Formula  Space group  Case  Functional  Volume [Å³/atom]
tetragonal FePd3Pt4  P4/mmm  -  DFT-PBEsol  14.4
tetragonal GeRh4TiZn2  P4/mmm  (001) plane strained biaxially by +1%  hybrid DFT (HSE06)  13.7